First-principles data

CH3CH2CH2CH3(a) → CH3CH2CH2CH2(a) + H(a) on the Rh(211) facet was studied in harmonic transition-state theory on RPBE//rev-vdW-DF2 (remark: the reactant is unbound in this method, so this means little), where its log10 of the forward rate constant in s⁻¹ (200 °C) equals 5.2, its log10 of the forward rate constant in s⁻¹ (300 °C) equals 6.4 and its log10 of the forward rate constant in s⁻¹ (400 °C) equals 7.3. An O atom (bonded to 1 In and 3 Zn; 3.44 Å from the defect) at an O vacancy (charge 0; the missing O was bonded to 2 Ga and 1 Zn; nearest metals Ga at 1.3 Å, Zn at 1.9 Å, Ga at 2.5 Å, Ga at 3.1 Å and Zn at 3.4 Å) in amorphous InGaZnO4 was studied in r2SCAN meta-GGA (remark: not checked against measurements; a learned potential made the glass; with the core hole its sign may differ), where its initial-state O 1s binding-energy shift (relative to its element's mean in the defect-free film) equals 0.09 eV and its initial-state O 1s binding-energy shift (relative to the same atom without the defect) equals -0.23 eV. An N atom (in Cl2H3HfN2; bonded to H, N and Hf; accepting an H bond from O) of the adsorbed product of the step O-HfCl3* + N2H4 → O-HfCl2(NHNH2)* + HCl (earlier: HfCl4 binds at O-H and loses Cl as HCl) on hydroxylated α-cristobalite SiO2(101) (single silanols, 4.9 OH/nm²) (coverage 0.61 per nm²) was studied in HSE06 ΔSCF on r²SCAN+rVV10 geometries (remark: its lab check passed, but had no case like this; the product may have lower forms), where its core-level N 1s binding energy (from the vacuum level of the adsorbate-free surface, calibrated to one measured line) equals 404.71 eV. Within HSE06 hybrid DFT, H on O's site in monoclinic HfO2 (P21/c) (on the 4e site with 3 Hf + 1 O neighbours at a mean 2.19 Å) (remark: a charge may not be stable; this method missed its lab check on levels) is found to have a zero phonon line (hole capture at charge 0) of 5.26 eV, a relaxation energy (hole capture at charge 0) of 1.02 eV, a mean phonon energy (hole capture at charge 0) of 66 meV, a lower bound on the Huang Rhys factor (hole capture at charge 0) of 15.6, a classical barrier to nonradiative capture (hole capture at charge 0) of 4.40 eV and an emission peak if radiative (hole capture at charge 0) of 4.24 eV.